Simulation summary

Within r²SCAN+rVV10, Ba2HgS3 [No. 62] is found to have a number of electrons in occupied 5p states per Ba atom of 6.0, a mean energy of the filled barium 5p states measured from the valence band edge of -11.96 eV, a number of electrons in occupied 5d states per Hg atom of 9.9, a mean energy of the filled mercury 5d states measured from the valence band edge of -6.32 eV, a number of electrons in occupied 3p states per S atom of 5.3 and a mean energy of the filled sulfur 3p states measured from the valence band edge of -1.42 eV.
C23H16O [No. 2] was studied in r²SCAN+rVV10, where its number of electrons in occupied 2p states per C atom equals 2.8, its mean energy of the filled carbon 2p states measured from the valence band edge equals -4.77 eV, its number of electrons in occupied 1s states per H atom equals 0.7, its mean energy of the filled hydrogen 1s states measured from the valence band edge equals -5.81 eV, its number of electrons in occupied 2p states per O atom equals 4.6 and its mean energy of the filled oxygen 2p states measured from the valence band edge equals -3.68 eV.
Within r2SCAN meta-GGA, Pt5Ge2 [C2/c] is found to have a number of electrons in occupied 5d states per Pt atom of 9.0, a Pt 5d-band center vs. E_F (occupied states) of -3.39 eV, a number of electrons in occupied 4s states per Ge atom of 1.4, a Ge 4s-band center vs. E_F (occupied states) of -9.43 eV, a number of electrons in occupied 4p states per Ge atom of 2.6 and a Ge 4p-band center vs. E_F (occupied states) of -4.56 eV.
Within r2SCAN meta-GGA, NaPr2(SO4)2F3 [No. 15] is found to have a number of electrons in occupied 5d states per Pr atom of 1.0, a mean energy of the filled praseodymium 5d states measured from the valence band edge of -3.67 eV, a number of electrons in occupied 3p states per S atom of 1.2, a mean energy of the filled sulfur 3p states measured from the valence band edge of -6.04 eV, a number of electrons in occupied 2p states per O atom of 4.9 and a mean energy of the filled oxygen 2p states measured from the valence band edge of -2.69 eV.
La3CSb [No. 221] was studied in r²SCAN+rVV10, where its number of electrons in occupied 5d states per La atom equals 2.1, its number of electrons in occupied 4f states per La atom equals 0.2, its La 4f-band center vs. E_F (occupied states) equals -1.56 eV, its number of electrons in occupied 2p states per C atom equals 3.0, its C 2p-band center vs. E_F (occupied states) equals -2.03 eV and its number of electrons in occupied 5s states per Sb atom equals 1.5.
Within r2SCAN meta-GGA, CeMnAsO [No. 129] is found to have a number of electrons in occupied 5d states per Ce atom of 1.4, a mean energy of the filled cerium 5d states measured from the valence band edge of -4.85 eV, a number of electrons in occupied 4f states per Ce atom of 1.2, a mean energy of the filled cerium 4f states measured from the valence band edge of -0.57 eV, a number of electrons in occupied 3d states per Mn atom of 5.5 and a mean energy of the filled manganese 3d states measured from the valence band edge of -3.73 eV.
Within r²SCAN+rVV10, C12H16B2Mg [No. 14] is found to have a number of electrons in occupied 2p states per B atom of 2.2, a mean energy of the filled boron 2p states measured from the valence band edge of -3.90 eV, a number of electrons in occupied 2p states per C atom of 3.3, a mean energy of the filled carbon 2p states measured from the valence band edge of -4.37 eV, a number of electrons in occupied 1s states per H atom of 0.7 and a mean energy of the filled hydrogen 1s states measured from the valence band edge of -5.29 eV.
Within r2SCAN meta-GGA, Sc4CoRu2Sn [No. 166] is found to have a number of electrons in occupied 5s states per Sn atom of 1.4, a Sn 5s-band center vs. E_F (occupied states) of -8.16 eV, a number of electrons in occupied 5p states per Sn atom of 3.2 and a Sn 5p-band center vs. E_F (occupied states) of -2.90 eV.
TbPtP [No. 187] was studied in r2SCAN meta-GGA, where its number of electrons in occupied 5d states per Tb atom equals 2.1, its Tb 5d-band center vs. E_F (occupied states) equals -3.18 eV, its number of electrons in occupied 5d states per Pt atom equals 8.9, its Pt 5d-band center vs. E_F (occupied states) equals -4.01 eV, its number of electrons in occupied 3p states per P atom equals 3.8 and its P 3p-band center vs. E_F (occupied states) equals -4.10 eV.
Cu7Zn4Al [P-1] was studied in r2SCAN meta-GGA, where its number of electrons in occupied 3d states per Cu atom equals 9.8, its Cu 3d-band center vs. E_F (occupied states) equals -3.39 eV, its number of electrons in occupied 3d states per Zn atom equals 10, its Zn 3d-band center vs. E_F (occupied states) equals -7.82 eV, its number of electrons in occupied 3p states per Al atom equals 3.1 and its Al 3p-band center vs. E_F (occupied states) equals -4.11 eV.
Ba2P6O17 [No. 4] was studied in r2SCAN meta-GGA, where its number of electrons in occupied 5p states per Ba atom equals 6.0, its mean energy of the filled barium 5p states measured from the valence band edge equals -9.35 eV, its number of electrons in occupied 3p states per P atom equals 1.2, its mean energy of the filled phosphorus 3p states measured from the valence band edge equals -5.75 eV, its number of electrons in occupied 2p states per O atom equals 5.0 and its mean energy of the filled oxygen 2p states measured from the valence band edge equals -2.79 eV.
Eu2PdZn [No. 26] was studied in r2SCAN meta-GGA, where its number of electrons in occupied 3d states per Zn atom equals 9.9 and its Zn 3d-band center vs. E_F (occupied states) equals -7.43 eV.
Within r²SCAN+U, Am2TaVO6 [No. 14] is found to have a number of electrons in occupied 3d states per V atom of 3.4, a V 3d-band center vs. E_F (occupied states) of -1.40 eV, a number of electrons in occupied 2p states per O atom of 4.9 and an O 2p-band center vs. E_F (occupied states) of -5.28 eV.
Within r²SCAN+rVV10, Bi7Sb3 [No. 160] is found to have a number of electrons in occupied 6s states per Bi atom of 1.9, a Bi 6s-band center vs. E_F (occupied states) of -10.94 eV, a number of electrons in occupied 6p states per Bi atom of 3.1, a Bi 6p-band center vs. E_F (occupied states) of -2.77 eV, a number of electrons in occupied 5s states per Sb atom of 1.8 and a Sb 5s-band center vs. E_F (occupied states) of -9.17 eV.
C14H15AlBCl4NO2 [No. 2] was studied in r²SCAN+rVV10, where its number of electrons in occupied 3p states per Cl atom equals 5.5 and its mean energy of the filled chlorine 3p states measured from the valence band edge equals -2.51 eV.
Within r2SCAN meta-GGA, PbBiSbO6 [No. 163] is found to have a number of electrons in occupied 6s states per Pb atom of 0.9, a mean energy of the filled lead 6s states measured from the valence band edge of -7.64 eV, a number of electrons in occupied 6p states per Pb atom of 0.9, a mean energy of the filled lead 6p states measured from the valence band edge of -4.04 eV, a number of electrons in occupied 6s states per Bi atom of 1.9 and a mean energy of the filled bismuth 6s states measured from the valence band edge of -8.41 eV.
MgAlVO4 [Imma] was studied in r²SCAN+U, where its number of electrons in occupied 3p states per Al atom equals 0.7, its mean energy of the filled aluminum 3p states measured from the valence band edge equals -5.43 eV, its number of electrons in occupied 3d states per V atom equals 3.1, its mean energy of the filled vanadium 3d states measured from the valence band edge equals -2.35 eV, its number of electrons in occupied 2p states per O atom equals 5.2 and its mean energy of the filled oxygen 2p states measured from the valence band edge equals -4.25 eV.
Sc6GeSi2S3 [No. 12] was studied in r2SCAN meta-GGA, where its number of electrons in occupied 3d states per Sc atom equals 1.8, its Sc 3d-band center vs. E_F (occupied states) equals -2.51 eV, its number of electrons in occupied 4s states per Ge atom equals 1.4, its Ge 4s-band center vs. E_F (occupied states) equals -8.28 eV, its number of electrons in occupied 4p states per Ge atom equals 3.3 and its Ge 4p-band center vs. E_F (occupied states) equals -1.78 eV.
Within r2SCAN meta-GGA, Sc6Rh5Au [No. 65] is found to have a number of electrons in occupied 3d states per Sc atom of 1.8, a Sc 3d-band center vs. E_F (occupied states) of -2.68 eV, a number of electrons in occupied 4d states per Rh atom of 8.4, a Rh 4d-band center vs. E_F (occupied states) of -2.91 eV, a number of electrons in occupied 5d states per Au atom of 9.5 and an Au 5d-band center vs. E_F (occupied states) of -5.79 eV.
Within r2SCAN meta-GGA, Lu2Ge2O7 [P-1] is found to have a number of electrons in occupied 5d states per Lu atom of 1.1, a mean energy of the filled lutetium 5d states measured from the valence band edge of -2.80 eV, a number of electrons in occupied 4f states per Lu atom of 14, a mean energy of the filled lutetium 4f states measured from the valence band edge of -1.73 eV, a number of electrons in occupied 4s states per Ge atom of 0.5 and a mean energy of the filled germanium 4s states measured from the valence band edge of -6.82 eV.
CsNpSnSe3 [P21/m] was studied in r²SCAN+rVV10, where its number of electrons in occupied 5p states per Cs atom equals 6.0, its mean energy of the filled cesium 5p states measured from the valence band edge equals -9.59 eV, its number of electrons in occupied 6d states per Np atom equals 1.9, its number of electrons in occupied 5f states per Np atom equals 4.2, its mean energy of the filled neptunium 5f states measured from the valence band edge equals -0.70 eV and its number of electrons in occupied 5s states per Sn atom equals 1.6.
Within r2SCAN meta-GGA, Ni2CoTe4 [No. 74] is found to have a number of electrons in occupied 5p states per Te atom of 4.3 and a Te 5p-band center vs. E_F (occupied states) of -3.83 eV.
La3Ni2Zn7 [No. 166] was studied in r2SCAN meta-GGA, where its number of electrons in occupied 3d states per Zn atom equals 9.9 and its Zn 3d-band center vs. E_F (occupied states) equals -7.36 eV.
Fr4InSbCl12 [No. 123] was studied in r²SCAN+rVV10, where its number of electrons in occupied 3p states per Cl atom equals 5.5 and its mean energy of the filled chlorine 3p states measured from the valence band edge equals -1.63 eV.
NiMnTeS [No. 160] was studied in r²SCAN+rVV10, where its number of electrons in occupied 3d states per Ni atom equals 8.8, its Ni 3d-band center vs. E_F (occupied states) equals -2.25 eV, its number of electrons in occupied 3d states per Mn atom equals 5.4, its Mn 3d-band center vs. E_F (occupied states) equals -3.15 eV, its number of electrons in occupied 5s states per Te atom equals 1.9 and its Te 5s-band center vs. E_F (occupied states) equals -11.59 eV.
NaHoNiWO6 [No. 4] was studied in r²SCAN+U, where its number of electrons in occupied 2p states per O atom equals 5.0 and its mean energy of the filled oxygen 2p states measured from the valence band edge equals -2.57 eV.
Within r2SCAN meta-GGA, Ag2CuGeSe4 [No. 82] is found to have a number of electrons in occupied 4p states per Ge atom of 2.2, a number of electrons in occupied 4p states per Se atom of 4.6 and a Se 4p-band center vs. E_F (occupied states) of -3.03 eV.
Within r²SCAN+rVV10, C10H12O4 [No. 14] is found to have a number of electrons in occupied 2p states per C atom of 2.7, a mean energy of the filled carbon 2p states measured from the valence band edge of -4.10 eV, a number of electrons in occupied 1s states per H atom of 0.7, a mean energy of the filled hydrogen 1s states measured from the valence band edge of -4.32 eV, a number of electrons in occupied 2p states per O atom of 4.5 and a mean energy of the filled oxygen 2p states measured from the valence band edge of -3.07 eV.
Ni3Au3Te8 [No. 166] was studied in r²SCAN+rVV10, where its number of electrons in occupied 5p states per Te atom equals 4.3 and its Te 5p-band center vs. E_F (occupied states) equals -3.75 eV.
Li6HgI8 [No. 225] was studied in r²SCAN+rVV10, where its number of electrons in occupied 5d states per Hg atom equals 10, its mean energy of the filled mercury 5d states measured from the valence band edge equals -6.05 eV, its number of electrons in occupied 5p states per I atom equals 5.6 and its mean energy of the filled iodine 5p states measured from the valence band edge equals -1.68 eV.
Within r²SCAN+rVV10, PdS2Cl6 [No. 2] is found to have a number of electrons in occupied 4d states per Pd atom of 8.8, a mean energy of the filled palladium 4d states measured from the valence band edge of -2.08 eV, a number of electrons in occupied 3p states per S atom of 3.6, a number of electrons in occupied 3p states per Cl atom of 5.2 and a mean energy of the filled chlorine 3p states measured from the valence band edge of -2.95 eV.
Within r²SCAN+rVV10, AgAuF5 [No. 15] is found to have a number of electrons in occupied 4d states per Ag atom of 9.3, a mean energy of the filled silver 4d states measured from the valence band edge of -2.22 eV, a number of electrons in occupied 5d states per Au atom of 8.6, a mean energy of the filled gold 5d states measured from the valence band edge of -3.08 eV, a number of electrons in occupied 2p states per F atom of 5.6 and a mean energy of the filled fluorine 2p states measured from the valence band edge of -3.16 eV.